First-principles data

LAK on r²SCAN geometries gives an In atom (bonded to 5 O; 2.77 Å from the defect) at interstitial H (charge +1; as a hydroxyl; nearest metals Zn at 2.2 Å, Zn at 2.5 Å, In at 2.6 Å, In at 2.8 Å and In at 2.8 Å) in amorphous phase of In-Ga-Zn-O with 1:1:2 cation stoichiometry (remark: such values missed their lab check, which had only other elements; a learned potential made the glass) a ¹¹⁵In NQCC (C_Q) of -287 MHz.
LAK on r²SCAN geometries gives an In atom (bonded to 4 O and 1 H; to 6 O without the defect; 1.79 Å from the defect) at an O vacancy holding two H (charge +2; as one H on metal and a hydroxyl; the missing O was bonded to 1 In and 2 Ga; nearest metals In at 1.8 Å, Ga at 1.8 Å, Ga at 2.7 Å, Ga at 2.9 Å and Ga at 3.5 Å) in amorphous In-Ga mixed oxide with a molar In-to-Ga ratio of 3:1 (remark: such values missed their lab check, which had only other elements; a learned potential made the glass) a ¹¹⁵In NQCC (C_Q) of 283 MHz.
LAK on r²SCAN geometries gives an In atom (bonded to 7 O at 2.13 to 2.56 Å) in amorphous phase of In-Ga-Zn-O with 5:1:6 cation stoichiometry (pristine structure from quench run 1) (remark: such values missed their lab check, which had only other elements; a learned potential made the glass) a ¹¹⁵In NQCC (C_Q) of 239 MHz.
LAK on r²SCAN geometries gives an In atom (bonded to 4 O; 3.53 Å from the defect) at an O vacancy (charge 0; the missing O was bonded to 3 In; nearest metals In at 1.5 Å, In at 1.9 Å, In at 2.9 Å, In at 3.5 Å and In at 3.7 Å) in amorphous phase of In-Ga-Zn-O with 4:1:1 cation stoichiometry (remark: such values missed their lab check, which had only other elements; a learned potential made the glass; the structure isn't a minimum in HSE06) a ¹¹⁵In NQCC (C_Q) of -233 MHz.
HSE06 on r²SCAN geometries predicts that an In atom (bonded to 6 O; to 5 O without the defect; 3.69 Å from the defect) at interstitial H (charge +1; as a hydroxyl; nearest metals Zn at 2.4 Å, In at 2.6 Å, Zn at 2.6 Å, Ga at 2.7 Å and In at 2.8 Å) in amorphous In-Ga-Zn oxide (In:Ga:Zn = 2:1:1) (remark: such values missed their lab check, which had only other elements; a learned potential made the glass; includes a lasting rearrangement of the glass) has a ¹¹⁵In NQCC (C_Q) of 226 MHz.
LAK on r²SCAN geometries gives an In atom (bonded to 5 O at 2.05 to 2.22 Å) in a-InGaZnO4 obtained at a quenching rate of 270 K ps⁻¹ (pristine structure from quench run 8) (remark: such values missed their lab check, which had only other elements; a learned potential made the glass) a ¹¹⁵In NQCC (C_Q) of 269 MHz.
HSE06 on r²SCAN geometries gives an In atom (bonded to 6 O; 3.69 Å from the defect) at an O vacancy (charge 0; the missing O was bonded to 3 In; nearest metals In at 1.4 Å, In at 2.1 Å, In at 2.4 Å, In at 3.3 Å and In at 3.3 Å) in amorphous In-Zn mixed oxide with a molar In-to-Zn ratio of 2:1 (remark: such values missed their lab check, which had only other elements; a learned potential made the glass) a ¹¹⁵In NQCC (C_Q) of -169 MHz.
HSE06 on r²SCAN geometries gives an In atom (bonded to 5 O at 2.08 to 2.19 Å) in amorphous In-Ga-Zn oxide (In:Ga:Zn = 4:2:3) (defect-free, quenched sample 1) (remark: such values missed their lab check, which had only other elements; a learned potential made the glass) a ¹¹⁵In NQCC (C_Q) of 284 MHz.
HSE06 on r²SCAN geometries predicts that an In atom (bonded to 5 O; 2.54 Å from the defect) at an O vacancy (charge +2; the missing O was bonded to 3 In; nearest metals In at 2.5 Å, In at 2.5 Å, In at 2.5 Å, In at 3.3 Å and Zn at 3.4 Å) in amorphous phase of In-Ga-Zn-O with 2:1:2 cation stoichiometry (remark: such values missed their lab check, which had only other elements; a learned potential made the glass; includes a lasting rearrangement of the glass) has a ¹¹⁵In NQCC (C_Q) of 210 MHz.
HSE06 on r²SCAN geometries predicts that an In atom (with a share of the trapped electrons; neighbours O at 2.14, 2.20 and 2.23 Å; nearest metal Ga at 2.60 Å; 2.33 Å from the defect) at an O vacancy holding one H (charge -1; as H on metal; the missing O was bonded to 1 In, 1 Ga and 1 Zn; nearest metals Zn at 1.8 Å, In at 2.3 Å, Ga at 2.8 Å, Zn at 3.2 Å and Ga at 3.5 Å) in amorphous In-Ga-Zn oxide (In:Ga:Zn = 1:3:2) (remark: such values missed their lab check, which had only other elements; a learned potential made the glass; metals trap two of the electrons, and in HSE06 such forms are almost never as stable as charge +1; includes a lasting rearrangement of the glass) has a ¹¹⁵In NQCC (C_Q) of -499 MHz and a η (EFG) of 0.04.
LAK on r²SCAN geometries predicts that an In atom (neighbours O at 2.01, 2.11, 2.14, 2.16, 2.29 and 2.45 Å; nearest metal Ga at 3.10 Å; 2.45 Å from the defect) at an O vacancy (charge +2; the missing O was bonded to 1 In and 2 Ga; nearest metals Ga at 1.9 Å, In at 2.5 Å, Ga at 2.7 Å, In at 3.4 Å and Ga at 3.5 Å) in amorphous In-Ga mixed oxide with a molar In-to-Ga ratio of 1:1 (remark: such values missed their lab check, which had only other elements; a learned potential made the glass; includes a lasting rearrangement of the glass; the sign means little, as η is near 1) has a ¹¹⁵In NQCC (C_Q) of 287 MHz and a η (EFG) of 0.98.
HSE06 on r²SCAN geometries predicts that an In atom (neighbours O at 2.10, 2.16, 2.17 and 2.21 Å; H at 1.81 Å; nearest metal In at 3.26 Å; 1.81 Å from the defect) at an O vacancy holding two H (charge 0; as two H on metals; the missing O was bonded to 2 In, 1 Ga and 1 Zn; nearest metals Zn at 1.9 Å, Ga at 2.1 Å, In at 2.5 Å, In at 3.1 Å and In at 3.6 Å) in amorphous phase of In-Ga-Zn-O with 3:2:1 cation stoichiometry (remark: such values missed their lab check, which had only other elements; a learned potential made the glass) has a ¹¹⁵In NQCC (C_Q) of 382 MHz and a η (EFG) of 0.43.
HSE06 on r²SCAN geometries predicts that an In atom (bonded to 6 O; 3.56 Å from the defect) at interstitial H (charge -1; as H on metal; nearest metals In at 1.8 Å, In at 2.2 Å, In at 2.5 Å, In at 3.0 Å and In at 3.2 Å) in amorphous In-Ga mixed oxide with a molar In-to-Ga ratio of 2:1 (remark: such values missed their lab check, which had only other elements; a learned potential made the glass; usually not the lowest form at this charge; includes a lasting rearrangement of the glass) has a ¹¹⁵In NQCC (C_Q) of -418 MHz.
HSE06 on r²SCAN geometries gives an In atom (with a share of the trapped electrons; neighbours O at 2.20, 2.21, 2.24 and 2.25 Å; nearest metal In at 2.85 Å; 3.6 Å from the defect) at interstitial H (charge -1; as a hydroxyl; nearest metals Ga at 2.4 Å, In at 2.6 Å, In at 2.6 Å, In at 2.6 Å and In at 2.9 Å) in amorphous In-Ga-Zn oxide (In:Ga:Zn = 2:2:1) (remark: such values missed their lab check, which had only other elements; a learned potential made the glass; it may ionize in a larger cell; metals trap two of the electrons, and in HSE06 such forms are almost never as stable as charge +1) a ¹¹⁵In NQCC (C_Q) of -273 MHz and a η (EFG) of 0.63.
HSE06 on r²SCAN geometries gives an In atom (bonded to 6 O; 3.64 Å from the defect) at interstitial H (charge +1; as a hydroxyl; nearest metals Ga at 2.4 Å, In at 2.6 Å, In at 2.9 Å, In at 3.1 Å and In at 3.3 Å) in amorphous phase of In-Ga-Zn-O with 10:1:1 cation stoichiometry (remark: such values missed their lab check, which had only other elements; a learned potential made the glass; includes a lasting rearrangement of the glass) a ¹¹⁵In NQCC (C_Q) of 185 MHz.
LAK on r²SCAN geometries predicts that an In atom (bonded to 5 O; 3.00 Å from the defect) at an O vacancy (charge 0; the missing O was bonded to 1 In and 3 Zn; nearest metals Zn at 1.5 Å, Zn at 1.7 Å, Zn at 1.7 Å, Zn at 2.7 Å and In at 3.0 Å) in amorphous In-Zn mixed oxide with a molar In-to-Zn ratio of 1:1 (remark: such values missed their lab check, which had only other elements; a learned potential made the glass; it may ionize in a larger cell; includes a lasting rearrangement of the glass) has a ¹¹⁵In NQCC (C_Q) of 161 MHz.